As measured, Fe0.625Ni0.375 (alloy) has a saturation moment per atom of 1.914 μB (2 K, mean moment, mainly fcc). We ran r2SCAN meta-GGA on Fe5Ni3 [P4/mmm] and found that its largest atomic moment is 2.95 μB, its magnetisation is 2.06 T, its size of the spin polarisation at Fermi level is 58 % and its lead of parallel spins over the best other order is 29 meV per magnetic atom.
When NiFeGaO4 [P4122] is calculated with r2SCAN meta-GGA, the largest atomic moment is 3.90 μB, the magnetisation is 0.00 T and the lead of parallel spins over the best other order is -5 meV per magnetic atom.
We ran r2SCAN meta-GGA on tetragonal MgPd₁₄Pt [P4/mmm] and found that its largest atomic moment is 0.41 μB, its magnetisation is 0.23 T, its size of the spin polarisation at Fermi level is 51 % and its lead of parallel spins over the best other order is 5 meV per magnetic atom.
We ran r2SCAN+U on cubic Cu₇La₈O₂₄V [Pm3̄m] and found that its largest atomic moment is 0.78 μB, its magnetisation is 0.01 T and its size of the spin polarisation at Fermi level is 56 %.